formula  symmetry  system  functional  remark  VBM depth below vacuum [eV]  measured
rutile HfO2  P42/mnm  (001) surface, 14.6 Å film  r2SCAN meta-GGA  -  5.84  -
Sb2STe2  R3m, rhombohedral  sheet, 1L nanosheet  PBE+D3(BJ)  doubtful  5.72  -
ZnH2O2  -  neutral O vacancy in a sheet, 35-atom cell  HSE06@PBE  doubtful  5.03  -
zirconium pentatelluride (ZrTe5)  Cmcm, orthorhombic  sheet, 2-layer slab  PBE+D3(BJ)  -  4.42  -
ferroelectric sodium nitrite(0 1 0) surface  -  10.8 Å thick film  PBE0@PBE  -  7.96  -
argutite (germania)  -  (0 0 1) facet, 7.3 Å thick film  DFT (PBEsol)  -  6.90  -
GaAlIn3As5(0 1 0) surface  Cm, monoclinic  6.3 Å thick film  DFT (PBEsol)  -  5.04  -
RbPb2AsBr2  P-6m2  (11-20) surface, 4.3 Å film  r2SCAN meta-GGA  -  4.46  -
MoWS2Te2  Cm, monoclinic  sheet, 1L nanosheet  HSE06@PBE  doubtful  4.57  -
ordered Sn2.5Ge0.5C2(11-20) surface  R3m, rhombohedral  7.5 Å thick film  BLYP  -  4.33  -
Ga6Te3SeS2  -  sheet  HSE06 hybrid DFT  doubtful  5.79  -
LiF  -  (001) film, about 10 Å thick  MS2  -  7.87  -
Pb5Se4Te  C2/m  (100) surface, 6.3 Å film  DFT (PBE)  -  4.50  -
Ga4AlP5  R3m  (11-20) surface, 5.7 Å film  DFT-LDA  -  5.61  -
anhydrite (calcium sulphate)  Cmcm, orthorhombic  (0 0 1) facet, 10.5 Å thick film  r2SCAN+D3(BJ)-ATM  -  7.45  -
HfSeS  P3m1, trigonal  sheet, 4-layer slab  DFT (PBE)  doubtful  5.61  -
2H-gallium(III) phosphide(11-20) surface  -  5.8 Å thick film  HSE06@PBE  -  6.12  GaP (F-43m): ionisation energy = 6 eV (approximate)
WMo3S8  Pm  sheet, 1 layer  PBE+D3(BJ)  -  5.84  -
Ge2ScSbTe5(0 1 0) surface  Cm, monoclinic  11.9 Å thick film  r2SCAN meta-GGA  -  4.80  -
zinc blende aluminium phosphide(1 1 0) surface  -  5.8 Å thick film  r2SCAN meta-GGA  -  5.79  -
antifluorite rubidium sulphide(1 1 1) surface  -  18.1 Å thick film  r2SCAN meta-GGA  -  3.00  -
tetragonal strontium hafnate(1 0 0) surface  I4/mcm, tetragonal  11.4 Å thick film  DFT (PBEsol)  -  6.06  -
CsI  Fm-3m  (001) surface, 15.6 Å film  HSE06+D3(BJ)  -  6.13  CsI (Pm-3m): ionisation energy = 6.45 eV (photoelectric threshold)
chalcopyrite ZnGeAs2  I-42d  (110) surface, 8.1 Å film  DFT (PBEsol)  -  4.96  -